First-principles data

vdW-DF predicts that Cd2CuInS4 (I-42m) has a heat of formation of -0.7 eV per atom.

PET-MAD-S 1.6 (machine-learned potential) predicts that RbNa2H3 (Immm) has a heat of formation of -0.2 eV per atom.